At the transition-state theory on r²SCAN+rVV10 (no better than guessing on published processes) level, the initial uptake of MoCl5 after the inhibitor butyl(dimethylamino)dimethylsilane (100 Pa; a full layer wherever it stays) on bare TiN(100) versus amorphous SiO2 with 4.1 OH per nm² (gas-phase precursor at a pressure of 10 Pa) (remark: this method missed its lab check on sticking probabilities; first steps on ideal surfaces, not a film's selectivity; one patch of a glass that a learned potential made; the slab has a lower form; this approach missed its lab check on selectivity; uptake on SiO2 is rough; uptake on TiN(100) may be too high) shows a log10 of the uptake rate on TiN(100) over that on SiO2 at 250 °C of 9.7 and a log10 of the uptake rate on TiN(100) over that on SiO2 at 400 °C of 8.6.